Computed values

r2SCAN gives CeScS3 in Pnma a gap slope with pressure of -18.8 meV/GPa, a theoretical gap slope with log volume of 1.43 eV, a theoretical least direct gap slope with log volume of 1.10 eV, a log moment slope with log volume of 0.18 and a hydrostatic bulk modulus of 76.3 GPa.

r2SCAN gives Pr$_{6}$Fe$_{13}$Hg intermetallic in #140 (remark: 4f levels left out) a theoretical band gap of 0.00 eV.

r2SCAN gives SrCu$_{3}$O$_{4}$ (strontium copper oxide) in #65 an elastic constant (C11) of 341 GPa, an elastic constant (C12) of 130 GPa, an elastic constant (C13) of 30.2 GPa, an elastic constant (C22) of 341 GPa, an elastic constant (C23) of 30.9 GPa and an elastic constant (C33) of 79.0 GPa.

r2SCAN+U shifted to the HSE06 gap gives NaMo(SO$_{4}$)$_{2}$ in P$\bar{3}$ a refractive index at long wavelengths of 1.71, an electronic permittivity of 2.94, a refractive index at 589 nm of 1.74, a birefringence at long wavelengths of 0.027, a birefringence at 589 nm of 0.029 and a Abbe number of 45.

r2SCAN predicts that Rb2NaHoF6 in Fm-3m has a volume of 17.1 Å³ per atom.

r2SCAN+U+rVV10 gives NH4FeCl3 in P1 a mean Bader basin volume (N) of 15.7 Å³, a mean Bader basin volume (H) of 3.0 Å³, a mean Bader basin volume (Fe) of 10.5 Å³ and a mean Bader basin volume (Cl) of 29.2 Å³.

r2SCAN predicts that MgBa$_{4}$SbO$_{8}$ in #65 has a resistivity times mean free path along worst axis of 312 ×10⁻¹⁶ Ω m² and a spin polarisation of current of -100 %.

r2SCAN predicts that BaMg4Cu in Pmma has an elastic constant (C11) of 52.6 GPa, an elastic constant (C12) of 25.2 GPa, an elastic constant (C13) of 20.0 GPa, an elastic constant (C22) of 45.3 GPa, an elastic constant (C23) of 22.2 GPa and an elastic constant (C33) of 35.9 GPa.

r2SCAN predicts that Ti$_{3}$CS$_{3}$ in #11 has an elastic constant (C11) of 180 GPa, an elastic constant (C12) of 47.9 GPa, an elastic constant (C13) of 30.6 GPa, an elastic constant (C22) of 250 GPa, an elastic constant (C23) of 33.0 GPa and an elastic constant (C33) of 167 GPa.

r2SCAN predicts that LaTiIr2Zn in I-4m2 has a nearest neighbours (Ir–Zn) of 2.57 Å, a nearest neighbours (Ti–Ir) of 2.57 Å and a nearest neighbours (La–Ir) of 3.18 Å.

r2SCAN+rVV10 predicts that iridium-193 Mössbauer spectra of KMgIrCl$_{6}$ (potassium magnesium iridium chloride) in #163 has an isomer shift against Ir metal (Ir) of -2.04 mm/s.

r2SCAN gives Hf4CNS2 in P-3m1 an elastic constant (C11) of 304 GPa, an elastic constant (C12) of 114 GPa, an elastic constant (C13) of 125 GPa, an elastic constant (C33) of 337 GPa, an elastic constant (C44) of 140 GPa and an elastic constant (C14) of -0.2 GPa.